Simulation summary

compound & space group & case & theory & remark & result \\
\hline
gas-phase reaction GeH3(NH2) → GeH2 + NH3 & - & - & CCSD(T)//PBE0-D3(BJ) & not checked against measurements & reaction enthalpy at 298 K 143.4 kJ mol⁻¹ \\
an isolated pair of neutral K and Os atoms & - & lowest electronic state found, relative to the separate atoms & scalar-relativistic LDA & not checked against measurements & interaction energy at a separation of 0.7 Å 621.9 eV; interaction energy at a separation of 0.8 Å 368.4 eV; interaction energy at a separation of 0.9 Å 222.1 eV \\
MeCHO adsorbed on amorphous Si2N2O with 1.7 NH2, 3.4 OH and 3.4 NH per nm² & - & coverage 0.85 per nm², intact & rev-vdW-DF2//r2SCAN+rVV10 & not checked against measurements; one small patch, and a learned potential made the glass; the surface is metastable, as it has a lower form; at best metastable, as a reacted form is lower in r2SCAN+rVV10 & ΔE$_{ads}$ (negative means binding) -1.12 eV \\
Gd(C$_{5}$H$_{5}$)$_{3}$ in the solid state & - & molecules joined by long bonds, space group P21/c, 8 formula units per primitive cell, hypothetical packing copied from the Ho analogue & rev-vdW-DF2 & - & d$_{avg}$(Gd–C) 2.738 Å; nearest C–H distance between neighboring molecules 2.45 Å; shortest intermolecular H···H distance 2.06 Å; shortest intermolecular C···C distance 3.24 Å; nearest Gd–C distance between neighboring molecules 2.89 Å \\
first transition state in the aqueous cleavage of the Si-Si bond of Si(SiH3)(SnH3)(OH)-SiH3 (a cluster model of SiGeSn) by OH⁻ & - & 3 further explicit waters, etchant at 1 mol/L, associative path; at this point: Si-O forms and H transfer & ωB97M-V/SMD//B3LYP-D4 & - & Wiberg bond order between the central Si and the leaving Si 0.98; IAO partial charge of the central Si 0.46 e; intrinsic atomic orbital (IAO) charge of the departing silicon 0.40 e; Wiberg bond order of the Si–O bond being formed 0.08 \\
rhombohedral ZnInGaO$_{4}$ (IGZO) & R3m & La substituting for Ga, ordered model, neutral, 1e20 defects/cm³ & PBEsol (partly with r2SCAN force constants) + T-matrix and Boltzmann transport & the same calculation in r2SCAN missed its lab check; the real, disordered material conducts heat much less well & phonon thermal conductivity normal to the c-axis at 300 K 18.8 W/(m·K); lattice thermal conductivity along the c axis at 300 K 15.0 W/(m·K) \\
amorphous 1:2:1 indium-gallium-zinc oxide & - & In atom (bonded to 6 O; 3.63 Å from the defect) at an O vacancy holding one H (charge -1; as H on metal; the missing O was bonded to 3 Ga; nearest metals Ga at 1.4 Å, Zn at 2.0 Å, Ga at 2.3 Å, Zn at 3.0 Å and Ga at 3.2 Å) & HSE06 on r2SCAN geometries & such values missed their lab check, which had only other elements; a learned potential made the glass; metals trap two of the electrons, and in HSE06 such forms are almost never as stable as charge +1; the sign means little, as η is near 1 & ¹¹⁵In NQCC (C_Q) 205 MHz \\
hexagonal WC (tungsten monocarbide) & P$\bar{6}$m2 & O trapped at a vacancy of W, O next to 5 W and 1 C, host C displaced off the lattice sites, including the vacancy's formation, O taken from O2 gas, removed W referred to the pure element & RPBE on rescaled r2SCAN geometries & not checked against measurements & heat of solution without zero-point correction 4.49 eV; solution energy with zero-point vibrational energy (ZPVE) evaluated at the r2SCAN level 4.52 eV \\
amorphous 2:1:3 indium-gallium-zinc oxide & - & H atom (neighbours Ga at 1.58 Å (which has 3 O), Zn at 2.05 Å (4 O); nearest O at 2.40 and 2.62 Å) at an O vacancy holding one H (charge +1; as H on metal; the missing O was bonded to 1 In, 2 Ga and 1 Zn; nearest metals Ga at 1.8 Å, Zn at 2.0 Å, Ga at 2.3 Å, In at 2.6 Å and In at 3.3 Å) & HSE06 on r2SCAN geometries & such values missed their lab check, which had only other elements; a learned potential made the glass & C_Q(²H) 0.067 MHz; η$_{Q}$ 0.24 \\
gas-phase dissociative ionization e⁻ + Htriaz → CH3CHNNNHCH(CH3)2 + CH3⁺ + 2 e⁻ & - & parent molecule: 1,3-diisopropyltriazene & PBE0-D3(BJ)//ωB97X-D3(BJ) & - & thermodynamic threshold (T = 0 K) 12.82 eV \\
amorphous silicon oxycarbide with 9% C and no H (modelled as Si42C10O64) & - & one triplet O2 molecule & transition-state theory on rev-vdW-DF2 on r2SCAN+rVV10 geometries & not checked against measurements; the glass is a bond-switching model; the search can miss sites where the gas takes an electron or reacts; uncertain by an order of magnitude or more; a real film may be far more permeable; in some cells the barrier is only a lower bound for its path & log10 of the permeation coefficient in mol/(m·s·Pa) (low-pressure limit, 25 °C, median of 5 cells) -24.2; log10 of the permeation coefficient in mol/(m·s·Pa) (low-pressure limit, 200 °C, median of 5 cells) -20.8; log10 of the permeation coefficient in mol/(m·s·Pa) (low-pressure limit, 400 °C, median of 5 cells) -19.0; log10 of the permeation coefficient in mol/(m·s·Pa) (low-pressure limit, 900 °C, median of 5 cells) -17.1 \\
gas-phase reaction InMe2(NHtBu) → InMe2(NH2) + Me2C=CH2 & - & - & ωB97M(2)//PBE0-D3(BJ) & not checked against measurements & reaction enthalpy at 298 K 66.2 kJ mol⁻¹ \\
Si(110) with a single hydrogen atom chemisorbed on each first-layer silicon atom & - & etch step F2(g) → F (on a further H) + F (on the site's own Si), with the surface's Si-Si (the named bond) and Si-H parted, which frees HF (the first reaction of F2 near the Si-Si back bond of (*Si)(*SiH)2SiF), 1.25 nm² cell & r2SCAN+rVV10 & this method missed its lab check on barriers; another bond may react more easily; no saddle was found & ΔE‡ relative to the initial state of the path 0.00 eV \\
amorphous In-Ga-Zn oxide (In:Ga:Zn = 1:3:6) & - & O atom (bonded to 1 Ga and 3 Zn; 2.95 Å from the defect) at interstitial H (charge -1; as a hydroxyl; nearest metals Zn at 2.4 Å, Zn at 2.4 Å, Zn at 2.6 Å, Ga at 2.7 Å and Ga at 2.8 Å) & HSE06 on r2SCAN geometries & such values missed their lab check; a learned potential made the glass; metals trap two of the electrons, and in HSE06 such forms are almost never as stable as charge +1; includes a lasting rearrangement of the glass & ¹⁷O quadrupole coupling C_Q (eQV_zz/h) 2.72 MHz \\
the reaction SiO* → O* + Si* on Al/Rh-terminated RhAl(110) & - & - & rev-vdW-DF2 & this method missed its lab check & activation energy from the adsorbed reactant 0.68 eV; apparent activation barrier, referenced to the gas-phase reactant -2.10 eV \\
an extra Ru atom in amorphous SiBCN with 8% H & - & charge -1, mean over cells' lowest sites & DFT (r2SCAN) & this method missed its lab check; the glass is a bond-switching model; the guest binds to a flaw of the glass in some cells & separation of the ruthenium atom from its closest neighbor 2.05 Å \\
freestanding (101)-oriented tetragonal ZrO$_{2}$ (P42/nmc) thin film with a thickness of 6 cation layers & - & indexed on a 3.6 × 3.6 × 5.2 Å cell, bare & one-shot HSE06 on r2SCAN+rVV10 orbitals and geometries & not checked against measurements & surface energy per unit area (mean of both faces) 1.16 J m⁻²; E$_{rel}$ (reference: bulk monoclinic P21/c) 371.4 meV per cation; bulk energy difference ΔE, parent phase minus monoclinic (P21/c) phase 96.6 meV per cation \\
methyl-terminated OSG (SiCOH) with Me/Si ≈ 0.67 (Si$_{27}$C$_{18}$O$_{45}$H$_{54}$ cell) & - & reaction Si-CH3 + NH3 → Si-NH2 + CH4 of one molecule with one Si-CH3 bond, at one 1.83 Å bond picked for a low transition state, with the attacked Si bonded to 3 O and 1 C, and the leaving C to 3 H and 1 Si at angles of 110°, 110° and 113° to the bond & PBE0-D3(BJ) on r2SCAN+rVV10 geometries & not checked against measurements; the glass is a bond-switching model & pre-reactive complex energy relative to the separated reactants (free molecule and empty glass) 0.35 eV \\
polar orthorhombic (Pca21) Hf0.5Zr0.5O2 with Ga on 6.25% of the cation sites and compensating vacancies on 1.56% of the O sites & - & (001) film at +1% biaxial strain, one quasi-random Hf15Zr15Ga2O63 cell, uniform polarization reversal with the polar and spacer layers swapping roles & r2SCAN+rVV10 & not checked against measurements & ferroelectric switching barrier 26.3 meV per formula unit; reaction energy of polarization switching, E$_{final}$ − E$_{initial}$, without dopant rearrangement 17.3 meV per formula unit; P$_{s}$ = ΔP/2 along the c axis 41.6 μC/cm2 \\
[AuBr$_{2}$(H$_{2}$O)$_{2}$]⁺(aq) + Br⁻(aq) ⇌ [AuBr$_{3}$(H$_{2}$O)](aq) + H$_{2}$O & - & - & ωB97M-V/SMD//B3LYP-D4 with no outer waters & this method missed its lab check; the method's mean absolute error on like measurements is 8.1 log units & lg K for complex formation at 25 °C 19.3; Δ$_{r}$G° at 25 °C -110.1 kJ mol⁻¹ \\
fluorinated rutile SnO2(110), with 4.7 terminal F and 4.7 bridging F per nm² & - & - & HSE06//r2SCAN+rVV10 & a thin slab's edges, which may be those of its other face & E$_{VBM}$ vs. vacuum level -10.93 eV; E$_{CBM}$ (vs. vacuum) -7.64 eV \\
surface dissociation step Al(C$_{2}$H$_{5}$)Cl$_{2}$* + * → Al(C$_{2}$H$_{5}$)Cl* + Cl* on Al/Ir-terminated IrAl(110) & - & - & harmonic transition-state theory on RPBE//rev-vdW-DF2 & - & log10(k$_{f}$/s⁻¹) at 200 °C 9.2; log10(k$_{f}$/s⁻¹) at 300 °C 9.9; log10(k$_{f}$/s⁻¹) at 400 °C 10.3; log10 of the reverse rate constant in s⁻¹ at 300 °C, per site at unit coverages 9.9; log10 of the reactive uptake coefficient per gas-surface collision at T = 300 °C -0.7 \\
aqueous-phase scission of the yttrium–oxygen bond in YCl$_{2}$(H$_{2}$O)-OY(OH)$_{2}$(H$_{2}$O) (a molecular model for Y$_{2}$O$_{3}$) by HF & - & 3 further explicit waters, etchant at 1 mol/L, a path on which the metal first binds the new group & ωB97M-V/SMD//B3LYP-D4 & this method missed its lab check; includes the metal's uptake of water; the metal may hold too few waters; forms with a further bridge, which can be much lower, were left out & free energy of the product complex with respect to the isolated reactants at 25 °C -94.3 kJ mol⁻¹ \\
Rb–Au pair (neutral atoms, isolated) & - & lowest electronic state found & scalar-relativistic r2SCAN & - & ε$_{HOMO}$(R = 0.8 Å) -2.68 eV; ε$_{HOMO}$(R = 0.9 Å) -3.04 eV; ε$_{HOMO}$(R = 1 Å) -3.20 eV; ε$_{HOMO}$(R = 1.1 Å) -3.27 eV; ε$_{HOMO}$(R = 1.2 Å) -3.28 eV; ε$_{HOMO}$(R = 1.3 Å) -3.27 eV \\
SiGe & F-43m & recoiling Si atom, bonded to 4 Ge, 144-atom cell at 0 K, kicked about 3° off [100], 53° from pointing at a bonded neighbour, on a line that passes 1.8 Å from the Ge atom 4.2 Å ahead & r2SCAN molecular dynamics & - & max. KE of any other atom (E$_{PKA}$ = 20.6 eV) 5.7 eV \\
cell of 16 MgO formula units in the NaCl structure with 5 Be substituting for Mg & - & one quasi-random cell, stress-free, space group P1, pseudocubic axes a ≤ b ≤ c, single domain at 0 K and fixed strain & DFT-PBEsol & the same calculation in r2SCAN+rVV10 missed its lab check; r2SCAN+rVV10 misses the rise in permittivity seen in real (Be,Mg)O films & smallest eigenvalue of the static dielectric tensor 10.2; intermediate principal static dielectric constant 10.9; largest principal static dielectric constant 13.2 \\
amorphous Si$_{3}$N$_{4}$ surface with 4.3 NH$_{2}$ nm⁻² and 4.3 NH nm⁻² & - & reaction N-H* + Hf(OtBu)4 → N-Hf(OtBu)3* + tBuOH (Hf(OtBu)4 = tetrakis(tert-butoxo)hafnium) at a full inhibitor layer of acetylacetone (enol) (bound by Hacac + NH2* → C5H7O2* + NH3; 3.4 per nm²), less one molecule per cell,, 1.16 nm² cell, gas at 10 Pa & transition-state theory on r2SCAN+rVV10 & not checked against measurements; a higher saddle may lie on the way; crowded by its periodic images; its edge-sharing tetrahedra may be unusually reactive; one patch of a glass that a learned potential made; the slab has a lower form; with estimated vibrations & log10 of the net rate per site in s⁻¹ at 150 °C, ignoring competing reactions -37.5; log10 of the net rate per site in s⁻¹ at 250 °C, ignoring competing reactions -31.7; log10 of the net rate per site in s⁻¹ at 350 °C, ignoring competing reactions -27.7 \\
aqueous reaction with reactants H$_{2}$O$_{2}$ and Si(OH)(GeH$_{3}$)(SiH$_{3}$)$_{2}$ and products H$_{2}$O and Si(OH)(SiH$_{3}$)$_{2}$(OGeH$_{3}$) & - & undissociated molecules at 1 mol/L in pure water, no explicit solvent & DLPNO-CCSD(T)/CBS//B3LYP-D4 plus ωB97M-V/SMD solvation & checked against only a few measurements & Δ$_{r}$G(25 °C) -450.1 kJ mol⁻¹ \\
heavily nitrogen-doped 4H-SiC (P6_3mc) with 0.781% carbon-site substitution (3.8×10²⁰ cm⁻³) & - & periodic array of neutral dopants, site beside 4 Si (hexagonal), at the undoped r2SCAN lattice, site symmetry 3m, no spin-orbit coupling & LAK on r2SCAN geometries & not checked against measurements; another form is close in energy, and other methods may prefer it & change in VBM energy due to doping, with the host atom cores as reference -0.016 eV; fraction of spectral weight preserved at the valence band edge 99 %; N share of the VB edge 0.1 %; host-core-aligned shift of the conduction band minimum (CBM) with doping -0.031 eV; unfolded spectral weight of the conduction band minimum 90 %; fraction of the conduction band edge state on nitrogen 0.6 % \\
Al & Fm-3m & cleavage through a sheet of interstitial N in the (111) plane, 3.63 N per nm² or 1 per 4 primitive cells of the plane, neutral cell, cut between atomic planes 2.30 Å apart & DFT (r2SCAN) & not checked against measurements & change in relaxed ideal work of fracture per N atom (energy at the new surface minus that in the bulk, negative if embrittling) -0.48 eV; relative shift of the relaxed separation work from the pure-crystal value -14.8 %; Griffith work of fracture after relaxation (both fracture surfaces together) 1.61 J m⁻² \\
planar-constrained hexagonal h-Al$_{0.75}$Sc$_{0.25}$N with 8.33% of the cations replaced by Y & - & clamped to the wurtzite phase's (0001) plane at +3% biaxial strain, one quasi-random Al32Sc12Y4N48 cell & HSE06 on r2SCAN+rVV10 geometries & not checked against measurements & total energy difference with respect to the wurtzite-phase film 109.3 meV per formula unit \\
the reaction SiOC(CF3)(CHC(CF3)(O))* → hfac* + Si* on Ir(111) & - & hfac: hexafluoroacetylacetonate & optB88-vdW//rev-vdW-DF2 & not checked against measurements & reaction energy E$_{rxn}$, non-interacting separate adsorbates 0.37 eV \\